Computed values

## Pt2SSe3 (space group C2/m)
r²SCAN+rVV10 results
remark: doubtful: it includes the strain energy of another functional's geometry
heat of formation: -0.45 eV/atom

## PtPdGeSi (space group Pmn21, No. 31)
revPBE results
remark: doubtful: it includes the strain energy of another functional's geometry
heat of formation: -0.43 eV/atom

## lanthanum scandium lutetium oxide LaSc2LuO6 (space group R32, No. 155)
DFT (PBE) results
heat of formation: -3.48 eV/atom

## ordered Cd0.75Hg0.25O (space group Pm-3m, No. 221)
revPBE results
heat of formation: -0.80 eV/atom

## zinc nickel oxide ZnNi2O4 (space group Fd-3m, No. 227), spins ferromagnetic
DFT (PBE) results
heat of formation: -0.99 eV/atom

## Al4C2Ge (space group R3m, No. 160)
DFT (PBE) results
heat of formation: 0.12 eV/atom

## ordered Ga0.5Al0.5Sb (space group Ima2, No. 46)
MACE-MPA-0 (machine-learned potential) results
heat of formation: -0.17 eV/atom

## indium aluminum oxide InAlO3 (space group R3c, No. 161)
RPBE results
remark: doubtful: it includes the strain energy of another functional's geometry
heat of formation: -2.04 eV/atom

## TlAlH4 (space group P4/mmm)
SevenNet-l3i5 (machine-learned potential) results
heat of formation: 0.12 eV/atom

## mercury cadmium telluride HgCd5Te6 (space group Cm, No. 8)
DFT (PBEsol) results
heat of formation: -0.34 eV/atom

## ordered Sn0.3Ge0.4Si0.3 (space group Cm, No. 8)
PET-MAD-S 1.6 (machine-learned potential) results
heat of formation: 0.09 eV/atom

## LiBS2 (space group I-42d, No. 122)
DFT (PBE) results
heat of formation: -0.80 eV/atom

## scandium yttrium aluminum nitride Sc3YAlN5 (space group R3m, No. 160)
MACE-MPA-0 (machine-learned potential) results
heat of formation: -1.68 eV/atom

## Cd4Hg2SSe5 (space group P3m1, No. 156)
PBE+D3(BJ) results
heat of formation: -0.42 eV/atom

## iron aluminum silicide Fe2Al5Si5 (space group Cmcm, No. 63)
DFT (PBE) results
heat of formation: -0.08 eV/atom

## CsSb2Se6 (space group Fd-3m, No. 227)
SevenNet-0 (machine-learned potential) results
heat of formation: -0.22 eV/atom

## rutile-type WO2
PW91 results
remark: doubtful: it includes the strain energy of another functional's geometry
heat of formation: -1.93 eV/atom
expt.: WO2 (monoclinic, P21/c): formation enthalpy = -589.5 kJ/mol (298 K)

## Nb3ZrO8 (space group Pmm2)
r²SCAN+rVV10 results
remark: doubtful: it includes the strain energy of another functional's geometry
heat of formation: -2.89 eV/atom

## ZrNbN2 (space group P4/mmm)
DFT (PBEsol) results
heat of formation: -1.53 eV/atom

## Ga2BAs2Sb (space group Cm)
DFT (PBE) results
heat of formation: -0.01 eV/atom

## Ge3BiGaTe6 (space group R3m)
r2SCAN meta-GGA results
remark: doubtful: it includes the strain energy of another functional's geometry
heat of formation: -0.10 eV/atom

## cesium copper bromide CsCu2Br3 (space group Cmcm, No. 63)
WC results
remark: doubtful: it relaxed to a cell whose proportions differ from the given one's by over 8%
heat of formation: -0.94 eV/atom

## strontium niobium titanium oxide Sr2NbTiO6 (space group P4/mmm, No. 123)
WC results
remark: doubtful: it includes the strain energy of another functional's geometry
heat of formation: -3.27 eV/atom

## ordered Ge0.5Si0.5O2 (space group P2, No. 3)
SevenNet-l3i5+D3(BJ) (machine-learned potential) results
heat of formation: -2.23 eV/atom